Calculated properties

Q: What does r2SCAN+U give for monoclinic Bi2FeGaO6 (No. 7)?
A: The shear modulus is 41 GPa and the Young's modulus is 108 GPa.